DFT results

r2SCAN+rVV10 predicts that calcium stannate (R-3) has a conduction-band effective mass of 0.38 m_0.
r2SCAN+D4 predicts that La2AgCuSe4 (Pma2) (remark: doubtful: it includes the strain energy of another functional's geometry) has a ΔE_f of -1.52 eV atom⁻¹.
r2SCAN+rVV10 predicts that Ga substituting for Ge (site 1 of 2) in SnGe2Sb2Te6 (Cm) (1 in 6) has a ΔE_sub of -0.40 eV.
DFT (PBE) gives Mo2Fe (Fmmm) (remark: doubtful) a magnetic moment per atom of 0.69 μB/atom.